BaCa2EuSb2O [I4mm]
functional: r2SCAN+rVV10
Eu local moment: 6.72 μB

AlFeMnV [F-43m]
functional: DFT (r2SCAN)
V local moment: -1.62 μB
Mn local moment: 3.34 μB
Fe local moment: 2.69 μB

CoF6Pt [P-31c]
functional: r2SCAN+U
Co local moment: 2.64 μB

LiMnS8Sc4 [Cm]
functional: DFT (r2SCAN)
Mn local moment: 3.70 μB

CmTa2O7 [C2/m]
functional: DFT (r2SCAN)
Cm magnetic moment: 6.04 μB

CrCsOP2S6 [C2]
functional: r2SCAN+rVV10
Cr local moment: 2.74 μB

Ag2BaBr8Np [P-1]
functional: r2SCAN+U
Np local moment: 3.00 μB

GeMnV2 [Ama2]
functional: DFT (r2SCAN)
Mn local moment: 2.43 μB

Fr2RbGdF6 [Fm-3m]
functional: DFT (r2SCAN)
Gd local moment: 6.83 μB

LiNp3Te8Tl4 [R-3m]
functional: r2SCAN+rVV10
Np local moment: 3.59 μB

Ag2PbNpCl8 [P-1]
functional: r2SCAN+rVV10
Np local moment: 2.86 μB

KRuIO6 [P312]
functional: DFT (r2SCAN)
Ru local moment: 1.15 μB
O local moment: 0.07 μB

PuS3Tl3 [P21/m]
functional: r2SCAN+rVV10
Pu local moment: 4.70 μB

RbNaPuCl6 [P-31c]
functional: r2SCAN+U
Pu local moment: 3.86 μB

Ag4BaCu3F12 [Im-3]
functional: DFT (r2SCAN)
Ag local moment: 0.03 μB
Cu local moment: 0.72 μB
F local moment: 0.06 μB

CsZnNpSe3 [Cmcm]
functional: r2SCAN+rVV10
Np local moment: 3.73 μB